First-principles data

Within r²SCAN+rVV10, BaScInBr₆ (P2₁) is found to have a mean refractive index change per unit pressure of 60.60 10⁻³ per GPa, a maximum M2 (longitudinal acoustic mode) of 140.4 10⁻¹⁵ s³/kg and a maximum Brillouin figure of merit n⁷p²/(ρv) of 1065.6 10⁻⁹ m² s/kg. Sr2P2Se6 (P21/c) was studied in r²SCAN+rVV10, where its mean refractive index change per unit pressure equals 43.33 10⁻³ per GPa, its largest stress-optical coefficient equals 27.61 per TPa, its maximum M2 (longitudinal acoustic mode) equals 82.4 10⁻¹⁵ s³/kg and its maximum Brillouin figure of merit n⁷p²/(ρv) equals 2077.1 10⁻⁹ m² s/kg. Within r²SCAN+rVV10, Tl₃(BH₄)Br₂ (P3m1) is found to have a mean refractive index change per unit pressure of 51.90 10⁻³ per GPa, a largest stress-optical coefficient of 185.5 per TPa, a maximum M2 (longitudinal acoustic mode) of 213.04 10⁻¹⁵ s³/kg and a maximum Brillouin figure of merit n⁷p²/(ρv) of 1975.8 10⁻⁹ m² s/kg. Within r²SCAN+rVV10, YIO₄ (Cmcm) is found to have a mean refractive index change per unit pressure of 5.61 10⁻³ per GPa, a largest stress-optical coefficient of 14.9 per TPa, a maximum M2 (longitudinal acoustic mode) of 8.13 10⁻¹⁵ s³/kg and a maximum Brillouin figure of merit n⁷p²/(ρv) of 413.7 10⁻⁹ m² s/kg. Ba₂AsI (R3̄m) was studied in r²SCAN+rVV10, where its mean refractive index change per unit pressure equals 35.18 10⁻³ per GPa, its largest stress-optical coefficient equals 16.67 per TPa, its maximum M2 (longitudinal acoustic mode) equals 57.17 10⁻¹⁵ s³/kg and its maximum Brillouin figure of merit n⁷p²/(ρv) equals 885 10⁻⁹ m² s/kg. Sb₂O₂(CO₃) (Cc) was studied in r²SCAN+rVV10, where its mean refractive index change per unit pressure equals 35.08 10⁻³ per GPa, its largest stress-optical coefficient equals 19.7 per TPa, its maximum M2 (longitudinal acoustic mode) equals 55.09 10⁻¹⁵ s³/kg and its maximum Brillouin figure of merit n⁷p²/(ρv) equals 700.6 10⁻⁹ m² s/kg. Within r2SCAN meta-GGA, RbMo2SbO8 (P2/c) is found to have a mean refractive index change per unit pressure of 49.06 10⁻³ per GPa, a largest stress-optical coefficient of 46.13 per TPa, a maximum M2 (longitudinal acoustic mode) of 169.9 10⁻¹⁵ s³/kg and a maximum Brillouin figure of merit n⁷p²/(ρv) of 1867.4 10⁻⁹ m² s/kg. CsMgBr₃ (Pm3̄m) was studied in r2SCAN meta-GGA, where its mean refractive index change per unit pressure equals 14.21 10⁻³ per GPa, its largest stress-optical coefficient equals 3.94 per TPa and its maximum M2 (longitudinal acoustic mode) equals 4.70 10⁻¹⁵ s³/kg. Within r²SCAN+rVV10, RbNa₂Nb₃O₉ (P3c1) is found to have a mean refractive index change per unit pressure of 9.75 10⁻³ per GPa, a largest stress-optical coefficient of 132.9 per TPa, a maximum M2 (longitudinal acoustic mode) of 26.29 10⁻¹⁵ s³/kg and a maximum Brillouin figure of merit n⁷p²/(ρv) of 1383.3 10⁻⁹ m² s/kg. LaSeF (P6₃/mmc) was studied in r²SCAN+rVV10, where its mean refractive index change per unit pressure equals 3.98 10⁻³ per GPa, its largest stress-optical coefficient equals 6.95 per TPa, its maximum M2 (longitudinal acoustic mode) equals 1.75 10⁻¹⁵ s³/kg and its maximum Brillouin figure of merit n⁷p²/(ρv) equals 85.0 10⁻⁹ m² s/kg. Within r²SCAN+rVV10, Cd₄PI₅ (Pmm2) is found to have a mean refractive index change per unit pressure of 45.70 10⁻³ per GPa, a largest stress-optical coefficient of 62 per TPa, a maximum M2 (longitudinal acoustic mode) of 115.54 10⁻¹⁵ s³/kg and a maximum Brillouin figure of merit n⁷p²/(ρv) of 1145.1 10⁻⁹ m² s/kg. Within r²SCAN+rVV10, Cs₂NaSbCl₆ double perovskite (Fm3̄m) is found to have a mean refractive index change per unit pressure of 21.86 10⁻³ per GPa, a largest stress-optical coefficient of 5.6 per TPa, a maximum M2 (longitudinal acoustic mode) of 11.09 10⁻¹⁵ s³/kg and a maximum Brillouin figure of merit n⁷p²/(ρv) of 210 10⁻⁹ m² s/kg. Within r²SCAN+rVV10, cryolite-type Na₃ScCl₆ is found to have a mean refractive index change per unit pressure of 17.43 10⁻³ per GPa, a largest stress-optical coefficient of 6.4 per TPa, a maximum M2 (longitudinal acoustic mode) of 8.34 10⁻¹⁵ s³/kg and a maximum Brillouin figure of merit n⁷p²/(ρv) of 211.4 10⁻⁹ m² s/kg. α-TeO₂ (P4₁2₁2) was studied in r2SCAN meta-GGA, where its mean refractive index change per unit pressure equals 24.90 10⁻³ per GPa, its maximum M2 (longitudinal acoustic mode) equals 46.72 10⁻¹⁵ s³/kg and its maximum Brillouin figure of merit n⁷p²/(ρv) equals 1050.5 10⁻⁹ m² s/kg. Within r²SCAN+rVV10, Rb₂TlSbSe₃ (P2₁3) is found to have a mean refractive index change per unit pressure of 65.22 10⁻³ per GPa, a largest stress-optical coefficient of 28.97 per TPa, a maximum M2 (longitudinal acoustic mode) of 128.1 10⁻¹⁵ s³/kg and a maximum Brillouin figure of merit n⁷p²/(ρv) of 890.3 10⁻⁹ m² s/kg. Within r²SCAN+rVV10, cubic ZrO2 (Fm-3m) is found to have a mean refractive index change per unit pressure of -0.84 10⁻³ per GPa, a largest stress-optical coefficient of 4.7 per TPa, a maximum M2 (longitudinal acoustic mode) of 0.96 10⁻¹⁵ s³/kg and a maximum Brillouin figure of merit n⁷p²/(ρv) of 103.4 10⁻⁹ m² s/kg. Within r²SCAN+rVV10, TlHBr₂ (I4/mcm) is found to have a mean refractive index change per unit pressure of 58.38 10⁻³ per GPa, a largest stress-optical coefficient of 17.2 per TPa, a maximum M2 (longitudinal acoustic mode) of 151.67 10⁻¹⁵ s³/kg and a maximum Brillouin figure of merit n⁷p²/(ρv) of 1103.5 10⁻⁹ m² s/kg. Within r²SCAN+rVV10, YCuS2 (P3m1) is found to have a mean refractive index change per unit pressure of 12.07 10⁻³ per GPa, a largest stress-optical coefficient of 29.1 per TPa, a maximum M2 (longitudinal acoustic mode) of 14.22 10⁻¹⁵ s³/kg and a maximum Brillouin figure of merit n⁷p²/(ρv) of 1444 10⁻⁹ m² s/kg. cubic ZrOS was studied in r²SCAN+rVV10, where its mean refractive index change per unit pressure equals 3.04 10⁻³ per GPa, its largest stress-optical coefficient equals 7.22 per TPa, its maximum M2 (longitudinal acoustic mode) equals 2.59 10⁻¹⁵ s³/kg and its maximum Brillouin figure of merit n⁷p²/(ρv) equals 130 10⁻⁹ m² s/kg. Within r²SCAN+rVV10, Rb2CaH4 (I4/mmm) is found to have a mean refractive index change per unit pressure of 14.29 10⁻³ per GPa, a largest stress-optical coefficient of 4.3 per TPa, a maximum M2 (longitudinal acoustic mode) of 2.82 10⁻¹⁵ s³/kg and a maximum Brillouin figure of merit n⁷p²/(ρv) of 86.1 10⁻⁹ m² s/kg. NbO2I (Pnma) was studied in r²SCAN+rVV10, where its mean refractive index change per unit pressure equals 70.95 10⁻³ per GPa, its largest stress-optical coefficient equals 84.34 per TPa, its maximum M2 (longitudinal acoustic mode) equals 551 10⁻¹⁵ s³/kg and its maximum Brillouin figure of merit n⁷p²/(ρv) equals 10407.7 10⁻⁹ m² s/kg. LiLaS₂ (R3̄m) was studied in r²SCAN+rVV10, where its mean refractive index change per unit pressure equals 23.11 10⁻³ per GPa, its largest stress-optical coefficient equals 10.53 per TPa, its maximum M2 (longitudinal acoustic mode) equals 47.91 10⁻¹⁵ s³/kg and its maximum Brillouin figure of merit n⁷p²/(ρv) equals 681 10⁻⁹ m² s/kg. Zn2VN3 (Cmc21) was studied in r²SCAN+rVV10, where its mean refractive index change per unit pressure equals 0.79 10⁻³ per GPa, its largest stress-optical coefficient equals 11.24 per TPa, its maximum M2 (longitudinal acoustic mode) equals 1.85 10⁻¹⁵ s³/kg and its maximum Brillouin figure of merit n⁷p²/(ρv) equals 265 10⁻⁹ m² s/kg. Within r²SCAN+rVV10, Tl₃MoO₄(HSeO₃)·2H₂O (P1) is found to have a mean refractive index change per unit pressure of 49.64 10⁻³ per GPa, a largest stress-optical coefficient of 29.73 per TPa, a maximum M2 (longitudinal acoustic mode) of 102.3 10⁻¹⁵ s³/kg and a maximum Brillouin figure of merit n⁷p²/(ρv) of 790.1 10⁻⁹ m² s/kg. Within r²SCAN+rVV10, BaTeO3 (P21/m) is found to have a mean refractive index change per unit pressure of 15.59 10⁻³ per GPa, a largest stress-optical coefficient of 24.46 per TPa, a maximum M2 (longitudinal acoustic mode) of 49.45 10⁻¹⁵ s³/kg and a maximum Brillouin figure of merit n⁷p²/(ρv) of 511 10⁻⁹ m² s/kg. LaBi₂O₄Cl (R3̄m) was studied in r2SCAN meta-GGA, where its mean refractive index change per unit pressure equals 4.74 10⁻³ per GPa, its largest stress-optical coefficient equals 12.87 per TPa and its maximum M2 (longitudinal acoustic mode) equals 6.10 10⁻¹⁵ s³/kg. CsAgF₆ (R3̄) was studied in r²SCAN+rVV10, where its mean refractive index change per unit pressure equals 46.59 10⁻³ per GPa, its maximum M2 (longitudinal acoustic mode) equals 105.51 10⁻¹⁵ s³/kg and its maximum Brillouin figure of merit n⁷p²/(ρv) equals 586 10⁻⁹ m² s/kg. vacancy-ordered double perovskite Cs₂TeCl₆ was studied in r²SCAN+rVV10, where its mean refractive index change per unit pressure equals 56.59 10⁻³ per GPa, its largest stress-optical coefficient equals 20.93 per TPa, its maximum M2 (longitudinal acoustic mode) equals 63.42 10⁻¹⁵ s³/kg and its maximum Brillouin figure of merit n⁷p²/(ρv) equals 590 10⁻⁹ m² s/kg. α-cristobalite SiO₂ (P4₁2₁2) was studied in r²SCAN+rVV10, where its mean refractive index change per unit pressure equals 25.02 10⁻³ per GPa, its largest stress-optical coefficient equals 4.9 per TPa, its maximum M2 (longitudinal acoustic mode) equals 4.95 10⁻¹⁵ s³/kg and its maximum Brillouin figure of merit n⁷p²/(ρv) equals 143.9 10⁻⁹ m² s/kg. Within r²SCAN+rVV10, Ra2P2S6 (P-1) is found to have a mean refractive index change per unit pressure of 41.16 10⁻³ per GPa, a maximum M2 (longitudinal acoustic mode) of 114.5 10⁻¹⁵ s³/kg and a maximum Brillouin figure of merit n⁷p²/(ρv) of 1428 10⁻⁹ m² s/kg. Within r2SCAN meta-GGA, SrZnH₄ (I4₁/a) is found to have a mean refractive index change per unit pressure of 12.00 10⁻³ per GPa, a maximum M2 (longitudinal acoustic mode) of 12.4 10⁻¹⁵ s³/kg and a maximum Brillouin figure of merit n⁷p²/(ρv) of 210 10⁻⁹ m² s/kg. Na₂MgTiS₄ (I4̄) was studied in r²SCAN+rVV10, where its mean refractive index change per unit pressure equals 27.94 10⁻³ per GPa, its largest stress-optical coefficient equals 94.2 per TPa, its maximum M2 (longitudinal acoustic mode) equals 23.82 10⁻¹⁵ s³/kg and its maximum Brillouin figure of merit n⁷p²/(ρv) equals 658.9 10⁻⁹ m² s/kg.